Ge_3≡Ge• plus OH near the Ge(001) interface with Al2O3, d = 0.3 Å into Ge, interface 1: upper Ge(001)/Al2O3 / HSE06 (remark: one site in one model; shallow levels aren't counted; a lower structure may be missing; the passivant also bonds to other atoms; includes a wider rearrangement of the stack) / defect charge stable across the Ge bandgap: 0.00 e
a Ge dangling bond (backed by three Ge) with added Cl near the interface of SiO2 on Ge(001), 1.0 Å into the Ge from interface 2 / HSE06 (remark: one site in one model; shallow levels aren't counted; a lower structure may be missing) / defect charge stable across the Ge bandgap: 0.00 e
Ge dangling bond (backed by three Ge) with added F near the interface of GeO2 on Ge(001) (model 2), depth in Ge = 0.0 Å, relative to interface 2 / r2SCAN (remark: one site in one model; shallow levels aren't counted; a lower structure may be missing) / defect charge stable across the Ge bandgap: 0.00 e
Ge_3≡Ge• plus SH near the Ge(001) interface with HfO2, in the germanium layer, 0.6 Å away from interface 2 with HfO2, bottom (001) face / HISS (remark: one site in one model; shallow levels aren't counted; a lower structure may be missing; the passivant also bonds to other atoms; includes a wider rearrangement of the stack; a nearby site is lower; a lower state of another sort isn't counted; its depth differs with its charge) / defect charge stable across the Ge bandgap: 0.00 e
Si vacancy near the interface of pseudomorphic Ge on Si(001), site with 4 bonded Si neighbours, 4.8 Å into Si from interface 1 / r2SCAN (remark: one site in one model; shallow levels aren't counted) / defect charge stable across the Ge bandgap: -2 e